First-principles data

At the r²SCAN+rVV10 level, Tl$_6$WCl$_{12}$ [R$\bar{3}$, no. 148] shows a computed least direct gap with spin-orbit coupling of 0.56 eV.

At the r²SCAN+rVV10 level, La2ZnSnSe5 [Cmc21] shows a computed least direct gap with spin-orbit coupling of 1.02 eV.

According to r²SCAN+rVV10, ZnIn2Te3S [P1] has a computed least direct gap with spin-orbit coupling of 1.12 eV.

According to r²SCAN+rVV10, KTlS$_3$ [Cmc2$_1$, no. 36] has a computed least direct gap with spin-orbit coupling of 0.91 eV.

According to r2SCAN meta-GGA, La2HfO5 [Cmcm] has a computed least direct gap with spin-orbit coupling of 4.06 eV.

At the r²SCAN+rVV10 level, Rb$_4$Zr$_3$Te$_{16}$ [C2/c, no. 15] shows a computed least direct gap with spin-orbit coupling of 1.09 eV.

According to r²SCAN+rVV10, Tl$_3$InS$_3$ [P2$_1$/m, no. 11] has a computed least direct gap with spin-orbit coupling of 1.38 eV.

According to r2SCAN meta-GGA, CsSb2F11 [P21/c] has a computed least direct gap with spin-orbit coupling of 5.73 eV.

At the r²SCAN+rVV10 level, Hg$_2$As$_3$Cl [C2/c, no. 15] shows a computed least direct gap with spin-orbit coupling of 1.55 eV.

At the r²SCAN+rVV10 level, KSnSb [P6$_3$mc, no. 186] shows a computed least direct gap with spin-orbit coupling of 0.55 eV.

At the r2SCAN meta-GGA level, Y(TeO$_3$)Br [Pnma, no. 62] shows a computed least direct gap with spin-orbit coupling of 4.10 eV.

According to r²SCAN+rVV10, (HBr)(HI) [Cm, no. 8] has a computed least direct gap with spin-orbit coupling of 4.34 eV.

At the r²SCAN+rVV10 level, LiTl$_2$BiBr$_6$ [P2$_1$/c, no. 14] shows a computed least direct gap with spin-orbit coupling of 2.45 eV.

At the r²SCAN+rVV10 level, BiXeF$_9$ [P$\bar{1}$, no. 2] shows a computed least direct gap with spin-orbit coupling of 2.73 eV.

According to r²SCAN+rVV10, K$_3$Ta$_2$AsSe$_{11}$ [Cc, no. 9] has a computed least direct gap with spin-orbit coupling of 1.46 eV.

At the r2SCAN meta-GGA level, YAcW$_2$N$_6$ [C2/c, no. 15] shows a computed least direct gap with spin-orbit coupling of 2.79 eV.